orthorhombic Mg<sub>5</sub>ZnO<sub>6</sub> (Cmmm), (010) facet, slab thickness = 6.3 Å; HSE06; ionization potential 5.54 eV
PbSn4SeTe4 (I4mm), (110) surface, 6.4 Å film; PBE; ionization potential 4.12 eV
alpha-quartz germanium dioxide, (0001) facet, slab thickness = 9.4 Å; PBEsol; ionization potential 7.96 eV
trigonal MgZn<sub>2</sub>Te<sub>3</sub> (P3m1), (11-20) facet, slab thickness = 6.5 Å; r2SCAN; ionization potential 5.62 eV